First-principles data

[r2SCAN on r2SCAN+rVV10 geometries] bare, unpassivated (110) GaAs, C atom (in C2H5Zn; bonded to 2 H, C and Zn) of reacted ZnEt2 (split into C2H5Zn (on As) and C2H5 (on Ga)), adsorbed at an areal density of 0.74/nm² (remark: other products may be lower): initial-state Bader charge of C (no core hole) = -0.25 e, q_Bader(C) with the core hole (hole charge included) = -1.15 e, number of electrons gained by the adsorbate on core-hole formation from Bader analysis, which overestimates the charge transfer = 0.34
[rev-vdW-DF2//r2SCAN+rVV10] crystalline Rh (space group Fm-3m), etch reaction Rh(s) + 2 HCl(g) + PMe3(g) → RhCl2(PMe3)(g) + H2(g) (remark: only r2SCAN+rVV10 has a lab check's verdict): net reaction energy per atom removed = 0.24 eV
[optB88-vdW//rev-vdW-DF2] the reaction Si3H8* → SiH3SiHSiH3* + H* on Si-terminated tetragonal MoSi2(112) precovered with 16.9 Si per nm², 1.24 nm² cell (remark: the same calculation in rev-vdW-DF2 missed its lab check on clean surfaces' barriers; the surface itself rearranges; the layer rearranges into a lower form than its reference; the layer has a lower arrangement that the search missed; counts from the reactant's rearranged layer): activation energy from the adsorbed reactant = 0.41 eV, reverse barrier referenced to the products adsorbed separately = 1.78 eV
[PBEsol] P42/nmc tetragonal HfO2, Gd on 6.25% of cation sites, compensating O vacancies on 1.56% of O sites, in-plane cell vectors of the polar phase's (111) plane scaled by 0% biaxial strain, own orientation of lowest energy, one special quasi-random Hf30Gd2O63 cell (remark: not checked against measurements; the tetragonal cell is distorted, and is tetragonal only on average): direction-averaged optical permittivity = 5.10
[ωB97M-V/SMD//B3LYP-D4 with no outer waters] aqueous [Bi(H2PO4)(H2O)7]²⁺, square antiprismatic, singlet, ligand bound by 1 phosphoryl O, protonated at phosphoryl O ×2; ligand, in any protonation state: phosphate: highest occupied MO energy = -10.695 eV, LUMO energy level (E_LUMO, potentially a diffuse state) = 0.435 eV, ΔE_solv (continuum model) = -976.7 kJ mol⁻¹, total dipole moment (COM origin) = 16.58 D
[r²SCAN] WSi2 (space group I4/mmm), free-standing 1.17 nm thick (001) film, 9 atomic layers, both faces Si-terminated and cut 1.29 Å above the next W layer, 300 K, current along [110] (remark: not checked against measurements): width-normalised Sharvin conductance GSh/W = 4.88 G₀/nm, ballistic conductance per unit cross-sectional area = 0.323 ×10¹⁵ S/m², (G_bal/A)/(G_bal/A)_bulk = 2.46, fraction of bulk conductivity at the same constant scattering time = 1.67
[HSE06 on r2SCAN geometries] amorphous InGaZnO4 of low density (4.75 g/cm³), O atom (bonded to 2 Ga and 1 Zn at 1.89 to 1.96 Å), defect-free, quenched sample 5 (remark: such values missed their lab check; a learned potential made the glass): ¹⁷O quadrupolar coupling constant C_Q = 3.37 MHz
[rev-vdW-DF2//r2SCAN+rVV10] am-HfO2 with 6.7 F per nm² of surface, reaction Hf(C2H5)4* → Hf vacancy + Hf(C2H5)4(g) at a top Hf atom (originally bonded to 5 F and 1 O), A = 1.19 nm² per surface cell (remark: not checked against measurements; a state may be metastable; one patch of a glass that a learned potential made; the surface is metastable, as it has a lower form): ΔE_des of the etch product = 2.29 eV
[HSE06-D3(BJ)//r2SCAN+rVV10] InF3(01-12), reaction In(acac)* + F* + Sn(acac)2(g) → In(acac)2* + SnF(acac)(g) at a top In atom (originally bonded to 6 F), A = 1.17 nm² per surface cell (remark: not checked against measurements; a state may be metastable; crowded by its periodic images): reaction energy ΔE for taking up the ligand = -0.17 eV
[HSE06] zinc-blende SiGe, Zr on the Si site (Zr_Si), chemically ordered alloy, most stable configuration at every charge state (remark: not checked against measurements): algebraically smallest eigenvalue of Pij, the elastic dipole tensor, in the 0 charge state (positive if the crystal expands) = -7.3 eV, intermediate eigenvalue of the elastic dipole tensor in charge state 0 (positive for lattice expansion) = 9.5 eV, largest principal value of the elastic dipole tensor in charge state 0 (positive for lattice expansion) = 9.5 eV
[rev-vdW-DF2//r2SCAN+rVV10] bare W(110) slab, (cyclopentadienyl)tris(dimethylamido)hafnium adsorbed on a full inhibitor layer of methanethiol (bound by MeSH → CH3S* + ½ H2; 8.1 per nm²), slab cell with a surface area of 1.48 nm² (remark: not checked against measurements): molecular adsorption energy (negative if bound) = -0.63 eV
[optB88-vdW//rev-vdW-DF2] CH3C(C)C(C)CH3* on Ru(0001) (remark: the same calculation in rev-vdW-DF2 missed its lab check): formation energy w.r.t. CH4(g) + H2(g) = 4.30 eV
[HSE06-D3(BJ)//r2SCAN+rVV10] Si(100)-(2×1) surface with every surface dimer terminated by one H per atom, etch step (*Si)2(*SiH)SiH + HCl(g) → (*Si)2(*SiH)SiCl + H2(g) (HCl replacing H), A = 1.18 nm² per surface cell (remark: not checked against measurements): adsorption energy before reaction (negative if bound) = -0.22 eV, ΔE_rxn (separated reactants → separated products) = -0.82 eV, energy of the adsorbed product state with respect to the separated reactants = -0.88 eV, E_des(product) = 0.06 eV
[ωB97M-V//ωB97X-D3(BJ)] gaseous CrBr4, name: chromium tetrabromide (remark: not checked against measurements; unsure, as CCSD(T) disagrees; the double hybrid and the other functionals disagree; spin-contaminated): vertical IE = 10.19 eV
[r²SCAN] amorphous In-Ga-Zn oxide (In:Ga:Zn = 1:2:1), O atom (bonded to 2 In and 1 Ga at 1.79 to 2.20 Å), defect-free, quenched sample 1 (remark: such values missed their lab check; a learned potential made the glass): ¹⁷O quadrupolar coupling constant C_Q = 5.58 MHz, asymmetry parameter η of the electric field gradient tensor = 0.26
[rev-vdW-DF2//r2SCAN+rVV10] β-Si3N4(0001) surface with 6.0 NH2 and 6.0 NH groups per nm², etch step (*N)2(*NH)Si(NH2) + HBr(g) → (*N)2(*NH)SiBr + NH3(g) (HBr replacing NH2), A = 1.50 nm² per surface cell (remark: r2SCAN+rVV10 missed its lab check on barriers; a higher saddle may lie on the way; the saddle covers only a later part of the step): Ea from the initial state of the path = 1.78 eV, ETS − E_separated reactants = 0.71 eV